Calculated properties

Formula & Case & Functional & Remark & ¹⁷O QCC (C_Q) [MHz] \\
\hline
amorphous phase of InGaZnO4 (3 K/ps quench) & O atom (bonded to 2 In and 2 Zn at 1.94 to 2.14 Å), undefected host, quenched structure no. 4 & LAK on r²SCAN geometries & such values missed their lab check; a learned potential made the glass & -2.10 \\
a-GaZnO (Ga:Zn = 2:1) & O atom (bonded to 3 Ga; 3.09 Å from the defect) at an O vacancy (charge +2; the missing O was bonded to 3 Ga; nearest metals Ga at 2.0 Å, Ga at 2.2 Å, Ga at 2.4 Å, Zn at 3.1 Å and Ga at 3.1 Å) & HSE06 on r²SCAN geometries & such values missed their lab check; a learned potential made the glass & 6.26 \\
amorphous In-Ga-Zn oxide (In:Ga:Zn = 2:3:1) & O atom (bonded to 1 In, 1 Ga and 1 Zn; 2.74 Å from the defect) at an O vacancy holding one H (charge +1; as H on metal; the missing O was bonded to 1 In, 2 Ga and 1 Zn; nearest metals Ga at 2.0 Å, Ga at 2.2 Å, Zn at 2.2 Å, In at 2.6 Å and Ga at 2.9 Å) & HSE06 on r²SCAN geometries & such values missed their lab check; a learned potential made the glass; includes a lasting rearrangement of the glass & 6.01 \\
a-In–Ga–Zn–O with cation ratio In:Ga:Zn = 2:1:1 & O atom (bonded to 1 In, 1 Ga and 2 Zn at 1.89 to 2.14 Å), undefected host, quenched structure no. 7 & LAK on r²SCAN geometries & such values missed their lab check; a learned potential made the glass & 3.11 \\